Computed values

We ran r2SCAN on wurtzite-derived Mg2SbN3 [Cmc21] (remark: signs depend on the cell's orientation) and found that its piezoelectric constant d15 is -4.7 pC/N, its piezoelectric constant d24 is -4.1 pC/N, its piezoelectric constant d31 is -4.5 pC/N, its piezoelectric constant d32 is -4.8 pC/N and its piezoelectric constant d33 is 10.9 pC/N. We ran r2SCAN on AlZnON [Pmc21, #26] (remark: signs depend on the cell's orientation) and found that its piezoelectric constant d15 is -1.8 pC/N, its piezoelectric constant d24 is -6.7 pC/N, its piezoelectric constant d31 is -1.9 pC/N, its piezoelectric constant d32 is -2.8 pC/N and its piezoelectric constant d33 is 6.3 pC/N. When Nb12WO33 [C2] is calculated with r2SCAN (remark: signs depend on the cell's orientation), the piezoelectric constant d34 is -0.2 pC/N and the piezoelectric constant d36 is -1.0 pC/N. When FeCuTeO6 [P42nm, #102] is calculated with r2SCAN+U and HSE06 (remark: signs depend on the cell's orientation), the piezoelectric constant d15 is -2.1 pC/N, the piezoelectric constant d31 is -0.1 pC/N and the piezoelectric constant d33 is 0.4 pC/N. We ran r2SCAN on Ta7LuO19 [P-6c2, #188] (remark: signs depend on the cell's orientation) and found that its piezoelectric constant d22 is 1.1 pC/N. We ran r2SCAN on BiGa3B4O12 [R32, #155] (remark: signs depend on the cell's orientation) and found that its piezoelectric constant d11 is 3.1 pC/N and its piezoelectric constant d14 is -5.2 pC/N. We ran r2SCAN+rVV10 and r2SCAN on ZnSrBaP2 [Cmc21, #36] (remark: signs depend on the cell's orientation) and found that its piezoelectric constant d15 is 3.7 pC/N, its piezoelectric constant d24 is 18.0 pC/N, its piezoelectric constant d31 is 4.7 pC/N, its piezoelectric constant d32 is 28.7 pC/N and its piezoelectric constant d33 is -45.9 pC/N. When ScLiP2O7 [P21, #4] is calculated with r2SCAN (remark: signs depend on the cell's orientation), the piezoelectric constant d14 is 2.2 pC/N, the piezoelectric constant d16 is 1.9 pC/N, the piezoelectric constant d21 is 2.2 pC/N, the piezoelectric constant d22 is 0.6 pC/N, the piezoelectric constant d23 is 0.5 pC/N and the piezoelectric constant d25 is 2.5 pC/N. When MgAu2(SO4)4 [Fdd2] is calculated with r2SCAN (remark: signs depend on the cell's orientation), the piezoelectric constant d15 is 1.9 pC/N, the piezoelectric constant d24 is -3.3 pC/N, the piezoelectric constant d31 is -1.0 pC/N, the piezoelectric constant d32 is -1.8 pC/N and the piezoelectric constant d33 is 2.6 pC/N. We ran r2SCAN+rVV10 and r2SCAN on InAgTe2 [Pna21, #33] (remark: signs depend on the cell's orientation) and found that its piezoelectric constant d15 is 5.8 pC/N, its piezoelectric constant d24 is 5.3 pC/N, its piezoelectric constant d31 is 2.0 pC/N, its piezoelectric constant d32 is 1.9 pC/N and its piezoelectric constant d33 is -3.1 pC/N. When MgAl2Te2Se2 [C2] is calculated with r2SCAN+rVV10 and r2SCAN (remark: signs depend on the cell's orientation), the piezoelectric constant d34 is -3.7 pC/N and the piezoelectric constant d36 is 0.8 pC/N. When Co3V2O8 [Cmc21] is calculated with r2SCAN+U and HSE06 (remark: signs depend on the cell's orientation), the piezoelectric constant d15 is 0.1 pC/N, the piezoelectric constant d24 is 1.2 pC/N, the piezoelectric constant d31 is 0.1 pC/N, the piezoelectric constant d32 is 0.1 pC/N and the piezoelectric constant d33 is -0.5 pC/N. We ran r2SCAN on RbCd(CO3)F [P-6c2] (remark: signs depend on the cell's orientation) and found that its piezoelectric constant d22 is 0.5 pC/N. When BaGeAs2 [I-42d, #122] is calculated with r2SCAN+rVV10 and r2SCAN (remark: signs depend on the cell's orientation), the piezoelectric constant d14 is 9.8 pC/N and the piezoelectric constant d36 is 29.5 pC/N. When La2SrTe4 [I-42d, #122] is calculated with r2SCAN+rVV10 and r2SCAN (remark: signs depend on the cell's orientation), the piezoelectric constant d14 is -10.3 pC/N and the piezoelectric constant d36 is -11.2 pC/N. When CuFeAlO4 [P21] is calculated with r2SCAN+U and HSE06 (remark: signs depend on the cell's orientation), the piezoelectric constant d34 is 0.5 pC/N and the piezoelectric constant d36 is 0.3 pC/N. When WNbSr2N5 [Cmc21, #36] is calculated with r2SCAN (remark: signs depend on the cell's orientation), the piezoelectric constant d15 is 2.6 pC/N, the piezoelectric constant d24 is 2.7 pC/N, the piezoelectric constant d31 is -3.7 pC/N, the piezoelectric constant d32 is 2.7 pC/N and the piezoelectric constant d33 is 1.6 pC/N. When chalcopyrite GaAgS2 [I-42d, #122] is calculated with r2SCAN (remark: signs depend on the cell's orientation), the piezoelectric constant d14 is 13.5 pC/N and the piezoelectric constant d36 is 3.8 pC/N. We ran r2SCAN on ZnTa2O6 [P321] (remark: signs depend on the cell's orientation) and found that its piezoelectric constant d11 is 0.8 pC/N and its piezoelectric constant d14 is 5.3 pC/N. We ran r2SCAN on KNaNbOF5 [Pna21] (remark: signs depend on the cell's orientation) and found that its piezoelectric constant d15 is 9.0 pC/N, its piezoelectric constant d24 is 3.0 pC/N, its piezoelectric constant d31 is 4.7 pC/N, its piezoelectric constant d32 is -2.5 pC/N and its piezoelectric constant d33 is 1.2 pC/N. When As2Te2O9 [Cc, #9] is calculated with r2SCAN (remark: signs depend on the cell's orientation), the piezoelectric constant d11 is 1.3 pC/N, the piezoelectric constant d12 is 2.2 pC/N, the piezoelectric constant d13 is 0.4 pC/N, the piezoelectric constant d15 is 1.6 pC/N, the piezoelectric constant d24 is -4.8 pC/N and the piezoelectric constant d26 is -2.7 pC/N. When Ga2Te5 [Cmc21] is calculated with r2SCAN+rVV10 and r2SCAN (remark: signs depend on the cell's orientation), the piezoelectric constant d15 is 171 pC/N, the piezoelectric constant d24 is 6.1 pC/N, the piezoelectric constant d31 is -0.2 pC/N, the piezoelectric constant d32 is -0.6 pC/N and the piezoelectric constant d33 is 5.1 pC/N. We ran r2SCAN+rVV10 and r2SCAN on In5AgSe8 [P-42m, #111] (remark: signs depend on the cell's orientation) and found that its piezoelectric constant d14 is -12.8 pC/N and its piezoelectric constant d36 is -9.8 pC/N. We ran r2SCAN on Ca2Ga2SiO8H2 [I-42m, #121] (remark: signs depend on the cell's orientation) and found that its piezoelectric constant d14 is -4.4 pC/N and its piezoelectric constant d36 is -2.3 pC/N.